DFT results

vacancy-ordered double perovskite Rb2SnCl6 by PBE -> calculated density 2.930 g cm⁻³, ⟨d_NN⟩ 2.747 Å, lattice constant a 10.44 Å, mean first-shell distance at the Cl site 2.477 Å [measured: a = 10.12 Å (K2PtCl6 type (J11))]
Li3TaSe2Te2 in No. 216 by PBEsol -> calculated density 3.925 g cm⁻³, ⟨d_NN⟩ 2.543 Å, lattice constant a 12.77 Å
MgSr2TeO6 in P4/mmm, P4/mmm order with 67% unlike pairs by r2SCAN -> calculated density 5.528 g cm⁻³, ⟨d_NN⟩ 2.100 Å
HfZr2Se6 in No. 139 by PBE -> calculated density 6.474 g cm⁻³, ⟨d_NN⟩ 2.846 Å, lattice constant a 4.656 Å, c-axis lattice parameter 19.75 Å, mean distance between the selenium site and the 4 closest atoms 2.851 Å
K2OsF5Br in No. 107 by PBE -> calculated density 3.893 g cm⁻³, ⟨d_NN⟩ 2.224 Å, lattice constant a 6.476 Å, c-axis lattice parameter 9.017 Å
CrB2 in P63/mmc by PBEsol -> calculated density 5.316 g cm⁻³, ⟨d_NN⟩ 1.849 Å, lattice constant a 2.893 Å, c-axis lattice parameter 12.69 Å, mean distance between the chromium site and the 10 closest atoms 2.182 Å [measured: CrB2 (P6/mmm): density 5.2 g/cm³ (theoretical density)]
AgSbS2 in R3m by r2SCAN -> calculated density 4.742 g cm⁻³, ⟨d_NN⟩ 2.524 Å, lattice constant a 4.551 Å, c-axis lattice parameter 17.21 Å, mean distance between the silver site and the 4 closest atoms 2.653 Å [measured: AgSbS2 (miargyrite, C2/c): density 5.2 g/cm³]
Li2HfO3 in No. 12 by PBEsol -> calculated density 6.664 g cm⁻³, ⟨d_NN⟩ 2.094 Å, lattice constant a 5.348 Å, lattice parameter b 9.194 Å, c-axis lattice parameter 5.203 Å, conventional unit cell angle β 110.5 deg [measured: Li2HfO3 (Cc): density 6.54 g/cm³ (directly measured, not X-ray density)]